crystal  space group  theory  average interband contribution to Im(ε) in the 800–2500 nm range
Sr<sub>2</sub>Cu<sub>3</sub>GaSn<sub>4</sub>  P-4m2  DFT (r2SCAN)  20
ScRh<sub>4</sub>Ge<sub>6</sub>  I-42m  DFT (r2SCAN)  20
KPuN2  R-3m  DFT (r2SCAN)  8.8
Sr<sub>3</sub>In<sub>4</sub>Al<sub>2</sub>  C2/m  DFT (r2SCAN)  25
SrCu<sub>2</sub>SbAs  P4/nmm  DFT (r2SCAN)  22
Ca<sub>2</sub>MgGa<sub>7</sub>  P-4m2  DFT (r2SCAN)  23
Nb<sub>2</sub>Fe<sub>3</sub>Ga  P6<sub>3</sub>/mmc  DFT (r2SCAN)  55
V<sub>6</sub>CrCo  Pm-3  DFT (r2SCAN)  68
TaIr<sub>5</sub>Ga<sub>4</sub>  P4/mmm  DFT (r2SCAN)  24
NiAs-type ScTe  P63/mmc  r²SCAN+rVV10  19
NbFeNiRu  Pmmm  DFT (r2SCAN)  36
MgPdAg  P6<sub>3</sub>/mmc  DFT (r2SCAN)  10
Zr4Au2In5  P2/m  DFT (r2SCAN)  35
Hf<sub>3</sub>CBi<sub>2</sub>  Immm  r²SCAN+rVV10  20
Y<sub>2</sub>InN  P6<sub>3</sub>/mmc  DFT (r2SCAN)  17
Cr<sub>2</sub>As  P-62m  DFT (r2SCAN)  21